DFT results

According to r2SCAN on r2SCAN+rVV10 geometries, a surface O atom (bonded to 3 Ti, and to Hf of the adsorbate; 1.1 Å below the adsorbate-free surface's top heavy atom) beside the adsorbed product of the step Hf(NMe2)4 → Hf(NMe2)3* + NMe2* on pristine rutile TiO2(110) (surface coverage 0.87 nm⁻²) (remark: the product may have lower forms) has a ground-state QTAIM charge of O of -1.26 e and a Bader charge of O with the core hole (hole charge included) of -0.81 e.